First-principles data

| crystal | symmetry | method | result |
|---|---|---|---|
| C2H8N4O6Zn | P-1, no. 2 | r²SCAN+rVV10 | energy above hull 139 meV/atom; cohesive energy 4.22 eV/atom; density 2.16 g/cm³ |
| Ba3YRhO6 | R-3c | DFT-r2SCAN | bulk over shear modulus 2.01; longitudinal sound speed 5.26 km/s; transverse sound speed 2.88 km/s; mean sound speed 3.21 km/s; Debye temperature 379 K; minimum lattice thermal conductivity 0.96 W/(m K) |
| Ba2LaNpS6 | P21/c, no. 14 | r²SCAN+rVV10 | magnetic moment 0.00 μB per atom |
| AuGaCr4S8 | F-43m, no. 216 | DFT-HSE06 | computed band gap 1.55 eV |
| YScCu2Sn2 | P3m1, no. 156 | DFT-r2SCAN | absorption of a small sphere in water (400 to 700 nm) 14 μm²/μm³; absorption of a small sphere in water (700 to 1350 nm) 2.8 μm²/μm³ |
| Fe5Al4Si | P4/mmm | DFT-r2SCAN | mean Bader charge (Fe) -1.34 e; mean Bader charge (Al) 1.60 e; mean Bader charge (Si) 0.31 e |
| ThCrB4 | Pbam, no. 55 | DFT-r2SCAN | absorption of a small sphere in water (400 to 700 nm) 11 μm²/μm³; absorption of a small sphere in water (700 to 1350 nm) 5.4 μm²/μm³ |
| ZrNb2Si | Cmcm | DFT-r2SCAN | absorption of a small sphere in water (400 to 700 nm) 13 μm²/μm³; absorption of a small sphere in water (700 to 1350 nm) 4.4 μm²/μm³ |
| Rb3PdO2 | Pnnm, no. 58 | r²SCAN+rVV10 | formation energy -1.00 eV per atom |
| Ga2TeSe2 | I41md, no. 109 | r²SCAN+rVV10 | mean Bader basin volume (Ga) 15.3 Å³; mean Bader basin volume (Te) 47.0 Å³; mean Bader basin volume (Se) 31.9 Å³ |
| AgAlGeSe4 | I-4, no. 82 | r²SCAN+rVV10 | hole mass (in the ab plane) 1.2 m_e; hole mass (along c) 2.2 m_e |
| Ra2CuScO4 | P4/mmm, no. 123 | DFT-r2SCAN | distance to the next valence band 0.00 eV |
| ZnP4 | P21/c, no. 14 | DFT-r2SCAN | elastic constant (C44) 51.4 GPa; elastic constant (C55) 22.8 GPa; elastic constant (C66) 54.4 GPa; elastic constant (C15) 7.1 GPa; elastic constant (C25) 2.7 GPa; elastic constant (C35) 3.7 GPa |
| Ba2Mg6AgAl | R-3m | DFT-r2SCAN | mean Bader basin volume (Ba) 35.0 Å³; mean Bader basin volume (Mg) 15.2 Å³; mean Bader basin volume (Ag) 65.4 Å³; mean Bader basin volume (Al) 70.6 Å³ |
| CsKHg2Sb2 | P-3m1, no. 164 | r²SCAN+rVV10 | absorption of a small sphere in water (400 to 700 nm) 9.5 μm²/μm³; absorption of a small sphere in water (700 to 1350 nm) 3.0 μm²/μm³ |
| Li4MgRh2Ge | P-4m2, no. 115 | DFT-HSE06 | computed band gap 0.00 eV |